First-principles data

crystal, symmetry, system, functional, remark, result
L21 MnCo2Si, -, "Au_Co, 1 in 16", AM05, -, N(E) within ~0.4 eV of EF 0.482 states/eV per atom; spin polarisation near the Fermi level 11.25 %; net magnetic moment of the simulation cell (spin only) 41.62 Bohr magnetons; largest atomic spin magnetic moment 3.093 Bohr magnetons
Cu2Si, P-62m, "(10-10) surface plane, 9.9 Å film", HSE06 hybrid DFT, -, N(E) within ~0.2 eV of EF 0.258 states/eV per atom
AlB2N3, Pm, "V_B^0 (site 1 of 4), 48-atom cell", DFT (PBEsol), -, net magnetic moment of the simulation cell (spin only) 1 Bohr magnetons; largest atomic spin magnetic moment 0.487 Bohr magnetons
RbHgF2Br, P21/m, "(010) surface plane, 4.8 Å film", DFT-LDA, -, electron affinity 3.75 eV
La8Ga6AlTl, Fmm2, -, vdW-DF-cx, -, N(E) within ~0.4 eV of EF 1.121 states/eV per atom
Hf4Mn3Ir, Pmmm, -, DFT (PBEsol), -, formation enthalpy -0.38 eV per atom
CaMnIrGe2, I-4m2, "(100) surface plane, 6.0 Å film", v2-sregTM, -, N(E) within ~0.2 eV of EF 0.486 states/eV per atom; spin polarisation near the Fermi level -0.63 %; largest atomic spin magnetic moment 3.431 Bohr magnetons
BaPdSi3, I4mm, "Bi_Si (5-fold site), 1 in 15", r2SCAN meta-GGA, -, substitution energy 0.23 eV
Nb5Si3, Fmmm, "In_Si (site 3 of 3), 1 in 12", DFT (PBEsol), -, N(E) within ~0.4 eV of EF 0.409 states/eV per atom
MoMnFeGa, F-43m, "Sn_Ga, 1 in 8", rMS-RPBEl, -, N(E) within ~0.4 eV of EF 0.318 states/eV per atom
LaRhGa, P63/mmc, "(11-20) surface plane, 8.7 Å film", SOGGA, doubtful: it includes the strain energy of another functional's geometry, surface energy σ 1.30 J/m2
SC16 GaAs, -, "Ca_Ga, 1 in 16", optB88-vdW, -, calculated energy gap between occupied and unoccupied states 0.000 eV
Cs2RbGaF6, Fm-3m, "(110) surface plane, 6.5 Å film", DFT (PBEsol), -, electron affinity 1.56 eV
Ta2WMoC4, P3m1, -, MACE-MPA-0 (machine-learned potential), -, Voigt–Reuss–Hill shear modulus 134.7 GPa; VRH Young's modulus 360.2 GPa; C11 579.8 GPa; C12 251.9 GPa; C13 243.3 GPa; C33 690.2 GPa
HoAu2, I4/mmm, -, HISS, -, calculated band gap 0.00 eV
Al2BP2As, P3m1, -, PBEsol+D3(BJ), -, electron band mass 0.34 mₑ
δ′-NbN, P63/mmc, "Rh substituting for Nb, 1 in 18", r2SCAN meta-GGA, -, substitution energy 3.94 eV
Fe3CoNi12, P4/mmm, "Cu_Ni (site 1 of 5), 8.33% Cu", r2SCAN meta-GGA, -, N(E) within ~0.4 eV of EF 0.737 states/eV per atom; spin polarisation near the Fermi level -62.03 %; net magnetic moment of the simulation cell (spin only) 19.11 Bohr magnetons; largest atomic spin magnetic moment 3.198 Bohr magnetons
Pt3NiO8, R-3m, -, SCAN, -, calculated Eg (direct) 0.963 eV
Sr2GeTe4, Ama2, -, r2SCAN meta-GGA, -, calculated width of the largest electronic gap close to EF 0.893 eV; calculated energy gap between occupied and unoccupied states 0.893 eV
LaAuO3, P21/m, "(100) surface plane, 7.6 Å film", r2SCAN meta-GGA, -, ionization energy 4.38 eV
Mn3Fe3Ni, R3m, "Cu substituting for Fe (next to 6 Fe, 5 Mn and 3 Ni), 1 in 12", r2SCAN meta-GGA, "doubtful: the cells may be in different spin or electronic states, so their differences needn't come from the stated change", N(E) within ~0.4 eV of EF 0.780 states/eV per atom; spin polarisation near the Fermi level -48.19 %; net magnetic moment of the simulation cell (spin only) 76.53 Bohr magnetons; largest atomic spin magnetic moment 3.719 Bohr magnetons
CoPt, R3m, "(11-20) surface plane, 5.3 Å film", MEAM (force field), -, surface energy σ 2.16 J/m2
Sr3Ca5, R-3m, "(11-20) surface, 8.0 Å film", r2SCAN meta-GGA, -, work function φ 2.72 eV